TASK on r2SCAN geometries gives Si (Fd-3m) with Pb on 1.56% of the Si sites (7.7×10²⁰ cm⁻³) (periodic array of neutral dopants, at the undoped r2SCAN lattice, no spin-orbit coupling) (remark: not checked against measurements) a shift of the valence band edge on doping (aligned at the host's cores) of 0.068 eV, a spectral weight kept by the valence band edge of 95 %, a share of the valence band edge on Pb of 5.2 %, a shift of the conduction band edge on doping (aligned at the host's cores) of -0.014 eV, a spectral weight kept by the conduction band edge of 93 % and a share of the conduction band edge on Pb of 2.9 %. HSE06 on r2SCAN geometries predicts that nitrogen-doped 4H-SiC (P6_3mc) containing 3.0×10²¹ cm⁻³ of substitutional N_C (6.25% of that sublattice) (neutral dopants periodically arranged on quasi-cubic sites (4 Si neighbors, symmetry 3m), undoped lattice constants from r2SCAN, SOC omitted) (remark: not checked against measurements; another form is close in energy, and other methods may prefer it) has a shift of the valence band edge on doping (aligned at the host's cores) of -0.081 eV, a spectral weight kept by the valence band edge of 91 % and a share of the valence band edge on N of 0.9 %. TASK on r2SCAN geometries gives carbon-doped GaAs (F-43m) with a dopant concentration of 6.9×10²⁰ atoms/cm³ (3.12% of the arsenic replaced) (periodically doped with neutral impurities, r2SCAN cell parameters from before doping, excluding SOC) (remark: not checked against measurements) a shift of the valence band edge on doping (aligned at the host's cores) of 0.035 eV, a spectral weight kept by the valence band edge of 98 %, a share of the valence band edge on C of 1.7 %, a shift of the conduction band edge on doping (aligned at the host's cores) of -0.178 eV, a spectral weight kept by the conduction band edge of 80 % and a share of the conduction band edge on C of 3.9 %. r²SCAN predicts that crystalline InGaZnO4 (R3m) containing 4.9×10²⁰ cm⁻³ of substitutional Si on 4% of the In positions (Ga/Zn layer-ordered crystal, periodic neutral dopants, pristine r2SCAN cell, no SOC) (remark: not checked against measurements) has a shift of the valence band edge on doping (aligned at the host's cores) of 0.003 eV, a spectral weight kept by the valence band edge of 98 %, a share of the valence band edge on Si of 0.0 %, a shift of the conduction band edge on doping (aligned at the host's cores) of -0.046 eV, a spectral weight kept by the conduction band edge of 99 % and a share of the conduction band edge on Si of 0.6 %. TASK on r2SCAN geometries gives 3C-SiC:As (F-43m, 0.926% of Si sites, [As] = 4.5×10²⁰ cm⁻³) (periodically doped with neutral impurities, r2SCAN cell parameters from before doping, excluding SOC) (remark: not checked against measurements) a shift of the valence band edge on doping (aligned at the host's cores) of -0.015 eV, a spectral weight kept by the valence band edge of 99 %, a share of the valence band edge on As of 0.1 %, a shift of the conduction band edge on doping (aligned at the host's cores) of -0.033 eV, a spectral weight kept by the conduction band edge of 100 % and a share of the conduction band edge on As of 1.4 %. HSE06 on r2SCAN geometries predicts that nitrogen-doped Si3Ge (P-4m2) containing 7.5×10²⁰ cm⁻³ of substitutional N_Ge (6.25% of that sublattice) (ordered alloy, periodic array of neutral dopants, at the undoped r2SCAN lattice, site symmetry m, no spin-orbit coupling) (remark: not checked against measurements; another form is close in energy, and other methods may prefer it) has a shift of the valence band edge on doping (aligned at the host's cores) of -0.053 eV, a spectral weight kept by the valence band edge of 87 %, a share of the valence band edge on N of 1.9 %, a spin splitting of the valence band edge (minority minus majority) of -0.023 eV, a shift of the conduction band edge on doping (aligned at the host's cores) of -0.013 eV and a spectral weight kept by the conduction band edge of 69 %. LAK on r2SCAN geometries gives 4H-SiC (P63mc) with P on 6.25% of the Si sites (3.0×10²¹ cm⁻³) (periodic array of neutral dopants, site beside 4 C (quasi-cubic), at the undoped r2SCAN lattice, site symmetry 3m, no spin-orbit coupling) (remark: not checked against measurements; another form is close in energy, and other methods may prefer it) a shift of the valence band edge on doping (aligned at the host's cores) of -0.079 eV, a spectral weight kept by the valence band edge of 95 %, a share of the valence band edge on P of 1.0 %, a shift of the conduction band edge on doping (aligned at the host's cores) of -0.169 eV, a spectral weight kept by the conduction band edge of 99 % and a share of the conduction band edge on P of 9.6 %. LAK on r2SCAN geometries predicts that cubic In2O3 (Ia-3) doped with 1.9×10²¹ cm⁻³ Ga (6.25% of the In sites) (r2SCAN cell dimensions of the dopant-free crystal, periodic neutral dopants on 6-coordinate sites with O ligands, local point group -3, spin-orbit effects excluded) (remark: not checked against measurements; another form is close in energy, and other methods may prefer it) has a shift of the valence band edge on doping (aligned at the host's cores) of 0.033 eV, a spectral weight kept by the valence band edge of 96 %, a share of the valence band edge on Ga of 0.5 %, a shift of the conduction band edge on doping (aligned at the host's cores) of -0.023 eV, a spectral weight kept by the conduction band edge of 100 % and a share of the conduction band edge on Ga of 3.5 %. r²SCAN gives InAs (F-43m) with C on 3.12% of the In sites (5.6×10²⁰ cm⁻³) (periodic array of neutral dopants, at the undoped r2SCAN+rVV10 lattice, no spin-orbit coupling) (remark: not checked against measurements; its carriers are neither clearly free nor bound) a shift of the valence band edge on doping (aligned at the host's cores) of -0.029 eV, a spectral weight kept by the valence band edge of 94 % and a share of the valence band edge on C of 0.3 %. HSE06 on r2SCAN geometries gives 3C-SiC:Sn (F-43m, 1.56% of C sites, [Sn] = 7.6×10²⁰ cm⁻³) (periodically doped with neutral impurities, r2SCAN cell parameters from before doping, excluding SOC) (remark: not checked against measurements) a shift of the valence band edge on doping (aligned at the host's cores) of -0.138 eV, a spectral weight kept by the valence band edge of 83 %, a share of the valence band edge on Sn of 1.4 %, a shift of the conduction band edge on doping (aligned at the host's cores) of -0.022 eV, a spectral weight kept by the conduction band edge of 97 % and a share of the conduction band edge on Sn of 2.0 %. TASK on r2SCAN geometries predicts that InGaZnO4:Ge (R3m, 25% substitution on the In site, [Ge] = 3.1×10²¹ cm⁻³) (Ga/Zn layer-ordered crystal, periodic neutral dopants, pristine r2SCAN cell, no SOC) (remark: not checked against measurements) has a shift of the valence band edge on doping (aligned at the host's cores) of 0.029 eV, a spectral weight kept by the valence band edge of 97 %, a share of the valence band edge on Ge of 0.0 %, a shift of the conduction band edge on doping (aligned at the host's cores) of -0.440 eV, a spectral weight kept by the conduction band edge of 92 % and a share of the conduction band edge on Ge of 9.3 %. TASK on r2SCAN geometries predicts that ZnO (P63mc) with La on 2.78% of the Zn sites (1.2×10²¹ cm⁻³) (periodic array of neutral dopants, at the undoped r2SCAN lattice, no spin-orbit coupling) (remark: not checked against measurements) has a shift of the valence band edge on doping (aligned at the host's cores) of 0.000 eV, a spectral weight kept by the valence band edge of 89 %, a share of the valence band edge on La of 0.1 %, a shift of the conduction band edge on doping (aligned at the host's cores) of 0.009 eV, a spectral weight kept by the conduction band edge of 94 % and a share of the conduction band edge on La of 1.3 %. r²SCAN predicts that B-doped Si (Fd-3m, 3.12 at.% substitutional B, 1.5×10²¹ cm⁻³) (periodically doped with neutral impurities, r2SCAN cell parameters from before doping, excluding SOC) (remark: not checked against measurements) has a shift of the valence band edge on doping (aligned at the host's cores) of 0.151 eV, a spectral weight kept by the valence band edge of 99 %, a share of the valence band edge on B of 4.3 %, a shift of the conduction band edge on doping (aligned at the host's cores) of 0.134 eV, a spectral weight kept by the conduction band edge of 99 % and a share of the conduction band edge on B of 1.3 %. HSE06 on r2SCAN geometries predicts that P-doped Ge (Fd-3m, 3.12 at.% substitutional P, 1.4×10²¹ cm⁻³) (neutral dopants in a periodic supercell, undoped r2SCAN lattice parameters, without SOC, CBM taken at L) (remark: not checked against measurements) has a shift of the valence band edge on doping (aligned at the host's cores) of -0.112 eV, a spectral weight kept by the valence band edge of 97 %, a share of the valence band edge on P of 2.4 %, a shift of the conduction band edge on doping (aligned at the host's cores) of -0.160 eV, a spectral weight kept by the conduction band edge of 96 % and a share of the conduction band edge on P of 4.1 %. r²SCAN predicts that Bi-doped SnO2 (P42/mnm, 6.25% of Sn sites substituted, 1.7×10²¹ cm⁻³) (periodically doped with neutral impurities, r2SCAN cell parameters from before doping, excluding SOC) (remark: not checked against measurements; its carriers are neither clearly free nor bound) has a shift of the valence band edge on doping (aligned at the host's cores) of -0.034 eV, a spectral weight kept by the valence band edge of 99 %, a share of the valence band edge on Bi of 0.0 % and a spin splitting of the valence band edge (minority minus majority) of 0.021 eV. HSE06 on r2SCAN geometries gives cubic SiC (3C, F-43m) with 3.12% of the carbon atoms replaced by phosphorus (1.5×10²¹ cm⁻³) (periodically doped with neutral impurities, r2SCAN cell parameters from before doping, excluding SOC) (remark: not checked against measurements) a shift of the valence band edge on doping (aligned at the host's cores) of -0.008 eV, a spectral weight kept by the valence band edge of 97 %, a share of the valence band edge on P of 4.7 %, a shift of the conduction band edge on doping (aligned at the host's cores) of -0.148 eV, a spectral weight kept by the conduction band edge of 99 % and a share of the conduction band edge on P of 3.0 %. LAK on r2SCAN geometries gives Al-doped Ge (Fd-3m, 3.12 at.% substitutional Al, 1.4×10²¹ cm⁻³) (neutral dopants in a periodic supercell, undoped r2SCAN lattice parameters, without SOC, CBM taken at L) (remark: not checked against measurements) a shift of the valence band edge on doping (aligned at the host's cores) of 0.137 eV, a spectral weight kept by the valence band edge of 97 %, a share of the valence band edge on Al of 2.5 %, a shift of the conduction band edge on doping (aligned at the host's cores) of 0.129 eV, a spectral weight kept by the conduction band edge of 94 % and a share of the conduction band edge on Al of 1.1 %. r²SCAN gives ZnO (P63mc) with Nb on 6.25% of the Zn sites (2.6×10²¹ cm⁻³) (periodic array of neutral dopants, at the undoped r2SCAN lattice, no spin-orbit coupling) (remark: not checked against measurements) a shift of the valence band edge on doping (aligned at the host's cores) of -0.012 eV, a spectral weight kept by the valence band edge of 73 %, a share of the valence band edge on Nb of 0.1 %, a spin splitting of the valence band edge (minority minus majority) of 0.008 eV, a shift of the conduction band edge on doping (aligned at the host's cores) of -0.030 eV and a spectral weight kept by the conduction band edge of 94 %. r²SCAN gives bismuth-doped 4H-SiC (P6_3mc) containing 3.0×10²¹ cm⁻³ of substitutional Bi_Si (6.25% of that sublattice) (neutral dopants periodically arranged on quasi-cubic sites (4 C neighbors, symmetry 3m), undoped lattice constants from r2SCAN, SOC omitted) (remark: not checked against measurements; another form is close in energy, and other methods may prefer it; its carriers are neither clearly free nor bound) a shift of the valence band edge on doping (aligned at the host's cores) of -0.041 eV, a spectral weight kept by the valence band edge of 85 % and a share of the valence band edge on Bi of 6.4 %. r²SCAN predicts that Br-doped SnO2 (P42/mnm, 2.08% of O sites substituted, 1.1×10²¹ cm⁻³) (periodic array of neutral dopants, at the undoped r2SCAN lattice, site symmetry m, no spin-orbit coupling) (remark: not checked against measurements; another form is close in energy, and other methods may prefer it) has a shift of the valence band edge on doping (aligned at the host's cores) of -0.029 eV, a spectral weight kept by the valence band edge of 89 %, a share of the valence band edge on Br of 2.2 %, a shift of the conduction band edge on doping (aligned at the host's cores) of -0.009 eV, a spectral weight kept by the conduction band edge of 98 % and a share of the conduction band edge on Br of 1.3 %. TASK on r2SCAN geometries gives Al-doped β-Ga2O3 (C2/m, 8.33% of Ga sites substituted, 3.2×10²¹ cm⁻³) (dopants: neutral and periodic, site neighbors: 6 O, lattice: undoped r2SCAN, site symmetry: m, SOC: off) (remark: not checked against measurements; another form is close in energy, and other methods may prefer it) a shift of the valence band edge on doping (aligned at the host's cores) of 0.046 eV, a spectral weight kept by the valence band edge of 98 %, a share of the valence band edge on Al of 0.1 %, a shift of the conduction band edge on doping (aligned at the host's cores) of 0.111 eV, a spectral weight kept by the conduction band edge of 99 % and a share of the conduction band edge on Al of 1.5 %. TASK on r2SCAN geometries gives bismuth-doped SiGe (F-43m) with a dopant concentration of 2.2×10²⁰ atoms/cm³ (0.926% of the silicon replaced) (ordered alloy, periodic dopants in charge state q = 0, undoped lattice parameters from r2SCAN, w/o SOC) (remark: not checked against measurements) a shift of the valence band edge on doping (aligned at the host's cores) of -0.009 eV, a spectral weight kept by the valence band edge of 100 %, a share of the valence band edge on Bi of 0.7 %, a shift of the conduction band edge on doping (aligned at the host's cores) of -0.036 eV, a spectral weight kept by the conduction band edge of 95 % and a share of the conduction band edge on Bi of 2.7 %. LAK on r2SCAN geometries gives InGaZnO4:Si (R3m, 11.1% substitution on the Ga site, [Si] = 1.4×10²¹ cm⁻³) (Ga/Zn layer-ordered crystal, periodic neutral dopants, pristine r2SCAN cell, no SOC) (remark: not checked against measurements) a shift of the valence band edge on doping (aligned at the host's cores) of -0.073 eV, a spectral weight kept by the valence band edge of 97 %, a share of the valence band edge on Si of 0.1 %, a shift of the conduction band edge on doping (aligned at the host's cores) of -0.058 eV, a spectral weight kept by the conduction band edge of 99 % and a share of the conduction band edge on Si of 1.3 %. r²SCAN gives crystalline InGaZnO4 (R3m) containing 7.7×10²⁰ cm⁻³ of substitutional Si on 6.25% of the Zn positions (non-SOC calculation, crystal with distinct Ga and Zn layers, ordered array of charge-neutral dopants, local symmetry Cs, undoped lattice constants from r2SCAN) (remark: not checked against measurements) a shift of the valence band edge on doping (aligned at the host's cores) of -0.054 eV, a spectral weight kept by the valence band edge of 78 %, a share of the valence band edge on Si of 0.1 %, a shift of the conduction band edge on doping (aligned at the host's cores) of -0.066 eV, a spectral weight kept by the conduction band edge of 98 % and a share of the conduction band edge on Si of 0.4 %. TASK on r2SCAN geometries gives boron-doped Si3Ge (P-4m2) containing 7.5×10²⁰ cm⁻³ of substitutional B_Ge (6.25% of that sublattice) (ordered alloy, periodic dopants in charge state q = 0, undoped lattice parameters from r2SCAN, w/o SOC) (remark: not checked against measurements) a shift of the valence band edge on doping (aligned at the host's cores) of 0.072 eV, a spectral weight kept by the valence band edge of 99 %, a share of the valence band edge on B of 2.0 %, a shift of the conduction band edge on doping (aligned at the host's cores) of 0.082 eV, a spectral weight kept by the conduction band edge of 96 % and a share of the conduction band edge on B of 0.6 %. LAK on r2SCAN geometries predicts that Si3Ge (P-4m2) with Te on 6.25% of the Ge sites (7.5×10²⁰ cm⁻³) (ordered alloy, periodic array of neutral dopants, at the undoped r2SCAN lattice, no spin-orbit coupling) (remark: not checked against measurements) has a shift of the valence band edge on doping (aligned at the host's cores) of -0.084 eV, a spectral weight kept by the valence band edge of 98 %, a share of the valence band edge on Te of 2.4 %, a shift of the conduction band edge on doping (aligned at the host's cores) of -0.348 eV, a spectral weight kept by the conduction band edge of 78 % and a share of the conduction band edge on Te of 9.3 %. r²SCAN gives P6_3mc ZnO with a substitutional Al_Zn concentration of 8.8×10²⁰ cm⁻³ (2.08% of Zn sites) (periodically doped with neutral impurities, r2SCAN cell parameters from before doping, excluding SOC) (remark: not checked against measurements) a shift of the valence band edge on doping (aligned at the host's cores) of -0.035 eV, a spectral weight kept by the valence band edge of 92 %, a share of the valence band edge on Al of 0.0 %, a shift of the conduction band edge on doping (aligned at the host's cores) of -0.037 eV, a spectral weight kept by the conduction band edge of 100 % and a share of the conduction band edge on Al of 0.7 %. r²SCAN gives SiC (polytype 4H, P63mc) with 7.6×10²⁰ cm⁻³ of N impurities at 1.56% occupancy of the Si sublattice (periodic neutral impurity centers of C1h symmetry, pseudo-cubic site with a first shell of 4 C, pristine r2SCAN lattice vectors, non-SOC calculation) (remark: not checked against measurements; another form is close in energy, and other methods may prefer it) a shift of the valence band edge on doping (aligned at the host's cores) of 0.090 eV, a spectral weight kept by the valence band edge of 77 %, a share of the valence band edge on N of 2.7 %, a spin splitting of the valence band edge (minority minus majority) of 0.085 eV, a shift of the conduction band edge on doping (aligned at the host's cores) of 0.012 eV and a spectral weight kept by the conduction band edge of 86 %. TASK on r2SCAN geometries predicts that 3C-SiC:Te (F-43m, 0.926% of Si sites, [Te] = 4.5×10²⁰ cm⁻³) (periodically doped with neutral impurities, r2SCAN cell parameters from before doping, excluding SOC) (remark: not checked against measurements) has a shift of the valence band edge on doping (aligned at the host's cores) of -0.027 eV, a spectral weight kept by the valence band edge of 99 %, a share of the valence band edge on Te of 0.1 %, a shift of the conduction band edge on doping (aligned at the host's cores) of -0.111 eV, a spectral weight kept by the conduction band edge of 98 % and a share of the conduction band edge on Te of 6.1 %. TASK on r2SCAN geometries predicts that 3C-SiC:P (F-43m, 0.926% of C sites, [P] = 4.5×10²⁰ cm⁻³) (periodically doped with neutral impurities, r2SCAN cell parameters from before doping, excluding SOC) (remark: not checked against measurements) has a shift of the valence band edge on doping (aligned at the host's cores) of -0.006 eV, a spectral weight kept by the valence band edge of 99 %, a share of the valence band edge on P of 1.1 %, a shift of the conduction band edge on doping (aligned at the host's cores) of -0.052 eV, a spectral weight kept by the conduction band edge of 99 % and a share of the conduction band edge on P of 1.2 %. HSE06 on r2SCAN geometries gives Fd-3m Ge_(1−x)Te_x with x = 1.56% (6.8×10²⁰ substitutional Te atoms per cm³) (neutral dopants in a periodic supercell, undoped r2SCAN lattice parameters, without SOC, CBM taken at L) (remark: not checked against measurements) a shift of the valence band edge on doping (aligned at the host's cores) of -0.114 eV, a spectral weight kept by the valence band edge of 97 %, a share of the valence band edge on Te of 2.4 %, a shift of the conduction band edge on doping (aligned at the host's cores) of -0.163 eV, a spectral weight kept by the conduction band edge of 93 % and a share of the conduction band edge on Te of 2.7 %. r²SCAN gives InP (F-43m) with Bi on 1.56% of the P sites (3.1×10²⁰ cm⁻³) (periodic array of neutral dopants, at the undoped r2SCAN+rVV10 lattice, no spin-orbit coupling) (remark: not checked against measurements) a shift of the valence band edge on doping (aligned at the host's cores) of 0.077 eV, a spectral weight kept by the valence band edge of 86 %, a share of the valence band edge on Bi of 7.9 %, a shift of the conduction band edge on doping (aligned at the host's cores) of 0.007 eV, a spectral weight kept by the conduction band edge of 99 % and a share of the conduction band edge on Bi of 0.4 %.